Compound & System & Theory & Remark & Result \\
\hline
gas-phase reaction TaCl4(NSi2H6) → TaCl4 + NSi2H6 & NSi2H6: disilylamido & a collision-limit estimate on ωB97M(2)//PBE0-D3(BJ) & not checked against measurements & log₁₀ of the upper-bound high-pressure-limit rate coefficient in s⁻¹ at 200 °C -22.1; log₁₀ of the upper-bound high-pressure-limit rate coefficient in s⁻¹ at 300 °C -14.7; log₁₀ of the upper-bound high-pressure-limit rate coefficient in s⁻¹ at 400 °C -9.6 \\
gas-phase reaction Ge(MeCp)2 → Ge(MeCp) + MeCp & - & a collision-limit estimate on PBE0-D3(BJ) & not checked against measurements & log₁₀ of the upper-bound high-pressure-limit rate coefficient in s⁻¹ at 200 °C -8.3; log₁₀ of the upper-bound high-pressure-limit rate coefficient in s⁻¹ at 300 °C -3.3; log₁₀ of the upper-bound high-pressure-limit rate coefficient in s⁻¹ at 400 °C 0.2 \\
the gas-phase reaction [Sn(NH2)2]2 → 2 Sn(NH2)2 & - & a collision-limit estimate on r²SCAN-D4//PBE0-D3(BJ) & not checked against measurements & log₁₀ of the upper-bound high-pressure-limit rate coefficient in s⁻¹ at 200 °C 4.1; log₁₀ of the upper-bound high-pressure-limit rate coefficient in s⁻¹ at 300 °C 6.8; log₁₀ of the upper-bound high-pressure-limit rate coefficient in s⁻¹ at 400 °C 8.7 \\
gas-phase reaction AlCl3(OH2) → AlCl3 + H2O & - & a collision-limit estimate on r²SCAN-D4//PBE0-D3(BJ) & not checked against measurements & log₁₀ of the upper-bound high-pressure-limit rate coefficient in s⁻¹ at 200 °C 4.2; log₁₀ of the upper-bound high-pressure-limit rate coefficient in s⁻¹ at 300 °C 6.3; log₁₀ of the upper-bound high-pressure-limit rate coefficient in s⁻¹ at 400 °C 7.8 \\
gas-phase reaction GaH2(NEtMe) → GaH(NEtMe) + H & - & a collision-limit estimate on CCSD(T)//PBE0-D3(BJ) & not checked against measurements & log₁₀ of the upper-bound high-pressure-limit rate coefficient in s⁻¹ at 200 °C -21.9; log₁₀ of the upper-bound high-pressure-limit rate coefficient in s⁻¹ at 300 °C -15.2; log₁₀ of the upper-bound high-pressure-limit rate coefficient in s⁻¹ at 400 °C -10.5 \\
the gas-phase reaction [GaCl2(OMe)]2 → 2 GaCl2(OMe) & - & a collision-limit estimate on ωB97M-V//PBE0-D3(BJ) & not checked against measurements & log₁₀ of the upper-bound high-pressure-limit rate coefficient in s⁻¹ at 200 °C -4.3; log₁₀ of the upper-bound high-pressure-limit rate coefficient in s⁻¹ at 300 °C 0.0; log₁₀ of the upper-bound high-pressure-limit rate coefficient in s⁻¹ at 400 °C 3.0 \\
gas-phase reaction Hf(SiH3)4 → Hf(SiH3)3 + SiH3 & - & a collision-limit estimate on r²SCAN-D4//PBE0-D3(BJ) & not checked against measurements & log₁₀ of the upper-bound high-pressure-limit rate coefficient in s⁻¹ at 200 °C -8.1; log₁₀ of the upper-bound high-pressure-limit rate coefficient in s⁻¹ at 300 °C -3.6; log₁₀ of the upper-bound high-pressure-limit rate coefficient in s⁻¹ at 400 °C -0.4 \\
gas-phase reaction AlMeCl2(AsH3) → AlMeCl2 + AsH3 & - & a collision-limit estimate on r²SCAN-D4//PBE0-D3(BJ) & not checked against measurements; at the collision or kT/h limit & log₁₀ of the upper-bound high-pressure-limit rate coefficient in s⁻¹ at 400 °C 13.1 \\
gas-phase reaction InMe2(nPr) → InMe2 + nPr & - & a collision-limit estimate on CCSD(T)//PBE0-D3(BJ) & not checked against measurements & log₁₀ of the upper-bound high-pressure-limit rate coefficient in s⁻¹ at 200 °C -8.4; log₁₀ of the upper-bound high-pressure-limit rate coefficient in s⁻¹ at 300 °C -3.5; log₁₀ of the upper-bound high-pressure-limit rate coefficient in s⁻¹ at 400 °C 0.0 \\
gas-phase reaction PEt2 → PEt + Et & - & a collision-limit estimate on PBE0-D3(BJ) & not checked against measurements & log₁₀ of the upper-bound high-pressure-limit rate coefficient in s⁻¹ at 200 °C -10.0; log₁₀ of the upper-bound high-pressure-limit rate coefficient in s⁻¹ at 300 °C -4.8; log₁₀ of the upper-bound high-pressure-limit rate coefficient in s⁻¹ at 400 °C -1.1 \\
the gas-phase reaction Pt(EtCp)2 → Pt(EtCp) + EtCp & - & a collision-limit estimate on CCSD(T)//PBE0-D3(BJ) & not checked against measurements & log₁₀ of the upper-bound high-pressure-limit rate coefficient in s⁻¹ at 200 °C -16.2; log₁₀ of the upper-bound high-pressure-limit rate coefficient in s⁻¹ at 300 °C -9.6; log₁₀ of the upper-bound high-pressure-limit rate coefficient in s⁻¹ at 400 °C -4.9 \\
gas-phase reaction SiMe3(OtBu) → SiMe2(OtBu) + Me & - & a collision-limit estimate on ωB97M(2)//PBE0-D3(BJ) & not checked against measurements & log₁₀ of the upper-bound high-pressure-limit rate coefficient in s⁻¹ at 200 °C -24.6; log₁₀ of the upper-bound high-pressure-limit rate coefficient in s⁻¹ at 300 °C -17.0; log₁₀ of the upper-bound high-pressure-limit rate coefficient in s⁻¹ at 400 °C -11.7 \\
gas-phase reaction YCl3(PH3) → YCl3 + PH3 & - & a collision-limit estimate on ωB97M-V//PBE0-D3(BJ) & not checked against measurements & log₁₀ of the upper-bound high-pressure-limit rate coefficient in s⁻¹ at 200 °C 8.1; log₁₀ of the upper-bound high-pressure-limit rate coefficient in s⁻¹ at 300 °C 9.6; log₁₀ of the upper-bound high-pressure-limit rate coefficient in s⁻¹ at 400 °C 10.6 \\
the gas-phase reaction AlH2(NCO) → AlH2 + NCO & - & a collision-limit estimate on PBE0-D3(BJ) & not checked against measurements & log₁₀ of the upper-bound high-pressure-limit rate coefficient in s⁻¹ at 200 °C -37.8; log₁₀ of the upper-bound high-pressure-limit rate coefficient in s⁻¹ at 300 °C -28.0; log₁₀ of the upper-bound high-pressure-limit rate coefficient in s⁻¹ at 400 °C -21.2 \\
gas-phase reaction [GaH2Cl]2 → 2 GaH2Cl & - & a collision-limit estimate on PBE0-D3(BJ) & not checked against measurements & log₁₀ of the upper-bound high-pressure-limit rate coefficient in s⁻¹ at 200 °C 5.8; log₁₀ of the upper-bound high-pressure-limit rate coefficient in s⁻¹ at 300 °C 7.9; log₁₀ of the upper-bound high-pressure-limit rate coefficient in s⁻¹ at 400 °C 9.3 \\
gas-phase reaction AlH2(OEt) → AlH2 + OEt & - & a collision-limit estimate on CCSD(T)//PBE0-D3(BJ) & not checked against measurements & log₁₀ of the upper-bound high-pressure-limit rate coefficient in s⁻¹ at 200 °C -35.4; log₁₀ of the upper-bound high-pressure-limit rate coefficient in s⁻¹ at 300 °C -26.0; log₁₀ of the upper-bound high-pressure-limit rate coefficient in s⁻¹ at 400 °C -19.4 \\